First-principles data

r²SCAN+rVV10 gives ordered Sn₂.₂₅Si₀.₇₅O₄ in C222, No. 21 (+3% biaxial strain in the (001) plane, other dimensions held) (remark: doubtful) a hole effective mass m_h* harmonically averaged over directions of 3.252 m_e.
GGA-PBE gives BiZrBaNaO₆ in P4₂/mmc, No. 131 (remark: doubtful) a hole effective mass m_h* harmonically averaged over directions of 2.053 m_e.
GGA-PBE predicts that Ta₂AlLaO₈ in C2, No. 5 (+1% biaxial strain in the (100) plane) (remark: doubtful) has a hole effective mass m_h* harmonically averaged over directions of 2.850 m_e.
vdW-DF-cx gives CaH12O6Br2 in P321 (+0.5% uniaxial strain along [0001]) a hole effective mass m_h* harmonically averaged over directions of 1.293 m_e.
GGA-PBE predicts that Li3PSeS3 in Aem2 has a hole effective mass m_h* harmonically averaged over directions of 1.255 m_e and an energy relative to the ordered Cm structure of 0.873 meV per atom.
GGA-PBEsol gives lanthanum orthoniobate in P-4m2, No. 115 a hole effective mass m_h* harmonically averaged over directions of 6.902 m_e.
GGA-PBE predicts that HfSiC₂ in R3m, No. 160 (remark: doubtful) has a hole effective mass m_h* harmonically averaged over directions of 1.299 m_e.
GGA-PBE gives ordered W₀.₅Mo₀.₅O₃ in P4cc, No. 103 (-1% biaxial strain in the (001) plane) a hole effective mass m_h* harmonically averaged over directions of 1.104 m_e, an E_strain of 1.311 meV per atom and an average in-plane stress (tensile positive) of -1.572 GPa.
LAK gives MoSeTe in P6₃mc, No. 186 a hole effective mass m_h* harmonically averaged over directions of 0.987 m_e.
r²SCAN+D3(BJ) gives ordered W₀.₅Mo₀.₅STe in Cm, No. 8 a hole effective mass m_h* harmonically averaged over directions of 1.339 m_e.
LDA predicts that MgGeZn₂O₄ in Cm, No. 8 (remark: doubtful) has a hole effective mass m_h* harmonically averaged over directions of 2.561 m_e.
GGA-PBEsol gives GaB₄N₅ in R3m, No. 160 a hole effective mass m_h* harmonically averaged over directions of 0.898 m_e.
GGA-PBE predicts that ZnIn2Se4 in I-4 has a hole effective mass m_h* harmonically averaged over directions of 0.258 m_e.
GGA-PBE gives ScAlP2 in R3m a hole effective mass m_h* harmonically averaged over directions of 0.589 m_e.
LDA gives TiCuKN₂ in P-4m2, No. 115 (+1% biaxial strain in the (001) plane, other dimensions held) a hole effective mass m_h* harmonically averaged over directions of 1.328 m_e.
GGA-PBEsol predicts that Cu₂CsCl₃ in Cmcm, No. 63 has a hole effective mass m_h* harmonically averaged over directions of 3.082 m_e.
GGA-PBEsol gives SnGe2SiO8 in Immm (+4.5% uniaxial strain along [001], other dimensions held) a hole effective mass m_h* harmonically averaged over directions of 1.463 m_e, an E_strain of 22.15 meV per atom and a σ (uniaxial, tension positive) of 15.49 GPa.
r²SCAN predicts that NbTaO₅ in C2/m, No. 12 (remark: doubtful) has a hole effective mass m_h* harmonically averaged over directions of 2.071 m_e.
GGA-PBEsol predicts that MgSiCSe in R3m, No. 160 (remark: doubtful: the gap is so narrow that the bands may be inverted) has a hole effective mass m_h* harmonically averaged over directions of 0.448 m_e.
GGA-PBE predicts that Al₃LuO₆ in R3, No. 146 (-0.8% uniaxial strain along [1-100]) (remark: doubtful) has a hole effective mass m_h* harmonically averaged over directions of 2.437 m_e.
TPSS gives vacancy-ordered double perovskite cesium hexaiodostannate(IV) (-2.25% uniaxial strain along [111], other dimensions held) (remark: doubtful) a hole effective mass m_h* harmonically averaged over directions of 0.961 m_e.
GLLB-SC gives spinel Sn3N4 in Fd-3m (at 6 GPa) (remark: doubtful) a hole effective mass m_h* harmonically averaged over directions of 1.326 m_e.
GGA-PBE predicts that cubic perovskite lead metastannate (on the lattice of CaSnO3) (remark: doubtful) has a hole effective mass m_h* harmonically averaged over directions of 1.436 m_e.
GGA-PBE predicts that BaAu2O4 in I41/a (remark: doubtful) has a hole effective mass m_h* harmonically averaged over directions of 2.215 m_e.
rSCAN predicts that ordered Mg₀.₅Zn₀.₅SiO₃ in C2/c, No. 15 (remark: doubtful) has a hole effective mass m_h* harmonically averaged over directions of 4.920 m_e.
r²SCAN predicts that YInAlN3 in Imm2 has a hole effective mass m_h* harmonically averaged over directions of 0.510 m_e.
GGA-PBE predicts that ordered W₀.₅Mo₀.₅SeTe in P-6m2, No. 187 has a hole effective mass m_h* harmonically averaged over directions of 0.634 m_e.
r²SCAN predicts that PdLi₂H₄ in I4/mmm, No. 139 has a hole effective mass m_h* harmonically averaged over directions of 1.409 m_e.
TPSS predicts that cesium titanium(IV) chloride in Fm-3m, No. 225 (at 6 GPa) (remark: doubtful) has a hole effective mass m_h* harmonically averaged over directions of 1.572 m_e.
r²SCAN+D3(BJ) gives ordered In₀.₇₅Ga₀.₂₅Te₀.₅Se₀.₅ in P3m1, No. 156 (+2% uniaxial strain along [1-100]) a hole effective mass m_h* harmonically averaged over directions of 0.164 m_e, an E_strain of 2.237 meV per atom and a σ (uniaxial, tension positive) of 1.197 GPa.
GGA-PBEsol predicts that SnZrPb₂O₆ in P4/mmm, No. 123 (remark: doubtful) has a hole effective mass m_h* harmonically averaged over directions of 1.623 m_e.
GGA-PBEsol gives Nb₂ScLaO₈ in I-4, No. 82 (+3% uniaxial strain along [001]) (remark: doubtful) a hole effective mass m_h* harmonically averaged over directions of 1.682 m_e.